Task: estimate the r²SCAN result for the 121Sb Mössbauer spectrum of Sc2SbS (R-3m).
Answer: Sb isomer shift δ (vs. InSb) 1.40 mm/s, Mössbauer quadrupole coupling of antimony 0.81 mm/s, Vzz(Sb) -1.86 ×10²¹ V/m² and antimony electric field gradient (EFG) asymmetry parameter 0.00

Task: estimate the r²SCAN result for Sb-121 Mossbauer data on cubic KO₃Sb.
Answer: Sb isomer shift δ (vs. InSb) 8.08 mm/s, Mössbauer quadrupole coupling of antimony -2.44 mm/s, Vzz(Sb) 5.57 ×10²¹ V/m² and antimony electric field gradient (EFG) asymmetry parameter 0.74

Task: estimate the r²SCAN result for the 121Sb Mössbauer spectrum of RhSnSbO6 (P42nm).
Answer: Sb isomer shift δ (vs. InSb) 7.54 mm/s, Mössbauer quadrupole coupling of antimony 2.20 mm/s, Vzz(Sb) -5.01 ×10²¹ V/m² and antimony electric field gradient (EFG) asymmetry parameter 0.71

Task: estimate the r²SCAN result for the 121Sb Mössbauer spectrum of Re2SbO6 (C2/c).
Answer: Sb isomer shift δ (vs. InSb) -5.12 mm/s, Mössbauer quadrupole coupling of antimony 13.84 mm/s, Vzz(Sb) -31.6 ×10²¹ V/m² and antimony electric field gradient (EFG) asymmetry parameter 0.25

Task: estimate the r²SCAN result for Sb-121 Mossbauer data on tetragonal SbTaZr (#139).
Answer: Sb isomer shift δ (vs. InSb) 2.62 mm/s and Mössbauer quadrupole coupling of antimony -0.03 mm/s

Q: What does r²SCAN+rVV10 give for Sb-121 Mossbauer data on rhombohedral Cl₆Li₂SbTl (#148)?
A: The Sb isomer shift δ (vs. InSb) is -10.83 mm/s, the Mössbauer quadrupole coupling of antimony is -0.68 mm/s, the Vzz(Sb) is 1.56 ×10²¹ V/m² and the antimony electric field gradient (EFG) asymmetry parameter is 0.00.

Task: estimate the r²SCAN result for Sb-121 Mossbauer data on tetragonal AsLaPt₂Sb (#129).
Answer: Sb isomer shift δ (vs. InSb) 2.04 mm/s, Mössbauer quadrupole coupling of antimony -0.32 mm/s, Vzz(Sb) 0.74 ×10²¹ V/m² and antimony electric field gradient (EFG) asymmetry parameter 0.00

Q: What does r²SCAN+rVV10 give for the 121Sb Mössbauer spectrum of ZrInSb (P4/nmm)?
A: The Sb isomer shift δ (vs. InSb) is 0.55 mm/s, the Mössbauer quadrupole coupling of antimony is -3.81 mm/s, the Vzz(Sb) is 8.69 ×10²¹ V/m² and the antimony electric field gradient (EFG) asymmetry parameter is 0.00.